Simulation summary

Q: What does r²SCAN give for Sr substituting for K in KNa2CrO4 [I-42m] (1 in 4)?
A: The substitution energy is -2.0 eV.

Task: estimate the HSE06 result for a neutral Co-on-Sn antisite in Fe2CoSnN [P4/mmm] (30-atom cell).
Answer: density of states within about 0.4 eV of the Fermi level 0.250 states/eV per atom, spin polarisation near the Fermi level -24.34 %, net spin moment of the cell 40.19 μB and largest spin moment on one atom 2.579 μB

Q: What does SevenNet-l3i5 (machine-learned potential) give for Zr3Au3Cu2 [P-62m] (remark: doubtful: it relaxed to a cell whose proportions differ from the given one's by over 8%; without LO-TO splitting)?
A: The highest zone-center phonon frequency is 218 cm⁻¹.

Task: estimate the HISS result for the La3GaO (110) surface [C2/m] (12.4-Å-thick slab).
Answer: density of states within about 0.2 eV of the Fermi level 0.589 states/eV per atom

Task: estimate the HSE06 result for the Mg4Sc5Al (110) surface [P4/mmm] (7.4-Å-thick slab) (remark: doubtful: it includes the strain energy of another functional's geometry).
Answer: surface energy 1.2 J/m²

Task: estimate the ωB97X result for a hydrogen-on-oxygen substitution (site 1 of 3) in Bi2SO6 [C2/c] (dopant: H, 2.78%).
Answer: net spin moment of the cell 1 μB and largest spin moment on one atom 0.440 μB

Task: estimate the SevenNet-l3i5 (machine-learned potential) result for F substituting for O (site 3 of 4) in BaGa4O7 [C2/c] (1 in 14).
Answer: substitution energy 0.4 eV

Task: estimate the optPBE-vdW result for a germanium-on-bismuth substitution in a sheet of SrBiSe2F (substituted fraction x = 1/4) (remark: doubtful).
Answer: work function 5.4 eV

Q: What does LDA give for a lithium-on-magnesium substitution (site 1 of 2) in MgBiO3 [R3] (substituted fraction x = 1/8) (remark: doubtful: it includes the strain energy of another functional's geometry)?
A: The substitution energy is 2.8 eV.

Q: What does PBEsol+U give for a cadmium-on-chromium substitution in MgMnCr4Se8 [I-4m2] (substituted fraction x = 1/8)?
A: The net spin moment of the cell is 30.01 μB and the largest spin moment on one atom is 4.445 μB.

Task: estimate the SevenNet-0 (machine-learned potential) result for La2LuScO6 [P-6m2].
Answer: lowest optical phonon at the zone centre (negative if imaginary) 67.75 cm⁻¹

Task: estimate the r²SCAN result for the (11-20) surface of wurtzite GaP [P63mc] (5.7 Å film).
Answer: mean distance to the nearest neighbour 2.324 Å, distance between the film's outermost nuclei 4.192 Å and shortest distance between two atoms 2.295 Å

Q: What does PBEsol give for a zirconium-on-titanium substitution in TiNi2Cu [Pmmn] (substituted fraction x = 1/8)?
A: The density of states within about 0.4 eV of the Fermi level is 0.557 states/eV per atom.

Task: estimate the HSE06 result for a neutral In vacancy in PdAu2In [P4/mmm] (32-atom cell, from the pure elements) (remark: doubtful: it includes the strain energy of another functional's geometry).
Answer: formation energy 1.2 eV

Q: What does PBEsol give for an arsenic-on-sulfur substitution (next to 3 Sc and 3 Y) in YSc3C2S2 [P3m1] (dopant: As, 25%)?
A: The density of states within about 0.4 eV of the Fermi level is 0.151 states/eV per atom.

Task: estimate the HSE06 result for the YWN3 (001) surface [Cmcm] (9.0-Å-thick slab).
Answer: electron affinity 4.6 eV

Task: estimate the r2SCAN+SOC result for a neutral lanthanum vacancy (site 2 of 5) in La14InSn [P4/mmm] (supercell size: 32 atoms, reference: pure elements) (remark: doubtful: it includes the strain energy of another functional's geometry).
Answer: formation energy 1.4 eV

Q: What does HSE06 give for the (110) surface of K3NbSe2Te2 [Fmm2] (8.1 Å film)?
A: The calculated smallest direct gap is 2.312 eV.

Task: estimate the sX-LDA result for the Cs2SnHg2Te4 (010) surface [C2/m] (9.4-Å-thick slab).
Answer: ionization potential 4.2 eV

Task: estimate the r2SCAN+SOC result for a neutral platinum antisite on the silicon site in Zr2PtSi2 [Immm] (simulation box of 35 atoms).
Answer: density of states within about 0.4 eV of the Fermi level 0.513 states/eV per atom

Q: What does LDA give for a neutral oxygen interstitial in Pt3Pd3GeSi2 [P3] (supercell size: 27 atoms, reference: pure elements) (remark: doubtful: it includes the strain energy of another functional's geometry)?
A: The formation energy is -0.5 eV.

Task: estimate the HSE06 result for a neutral Zn vacancy in Zn2Cr3AlSe8 [R-3m] (28-atom cell, from the pure elements) (remark: doubtful: it includes the strain energy of another functional's geometry).
Answer: formation energy 3.2 eV

Q: What does PBEsol give for a (110) film of MgZrZn2 (roughly 12 Å in thickness, outermost Mg sites occupied by Ag)?
A: The calculated band gap is 0.0 eV.

Q: What does PBEsol give for a cesium-on-barium substitution in BaRhIrSn2 [I-4m2] (substituted fraction x = 1/5)?
A: The density of states within about 0.4 eV of the Fermi level is 0.399 states/eV per atom.

Task: estimate the PBEsol result for Zr3SnTe8 [P63mc].
Answer: density of states within about 0.4 eV of the Fermi level 0.433 states/eV per atom

Task: estimate the N12-SX result for a sheet of CoSb2O3Br2.
Answer: calculated widest gap near the Fermi level 3.785 eV, calculated gap between filled and empty levels 3.785 eV and largest spin moment on one atom 2.642 μB

Task: estimate the LDA result for SnGe2Si5 [P-42m].
Answer: formation energy 0.1 eV per atom

Q: What does r2SCAN+D3(BJ)-ATM+SOC give for a neutral V-on-Nb antisite in VTa3NbC5 [R3m] (40-atom cell)?
A: The density of states within about 0.4 eV of the Fermi level is 0.376 states/eV per atom.

Q: What does r²SCAN give for the (10-10) surface of YHg3 [P63/mmc] (11.3 Å film)?
A: The work function is 3.6 eV.

Q: What does rVV10 give for a sheet of In7GaSe8 [R3m] (1 layer)?
A: The electron affinity is 4.8 eV.

Q: What does OFR2 give for Ca2IrPt3Al4 [P-4m2]?
A: The density of states within about 0.4 eV of the Fermi level is 0.410 states/eV per atom.

Q: What does LDA give for a phosphorus-on-sulfur substitution (site 3 of 4) in HgZn3S4 [Pm] (substituted fraction x = 1/16) (remark: doubtful: it includes the strain energy of another functional's geometry)?
A: The substitution energy is 2.4 eV.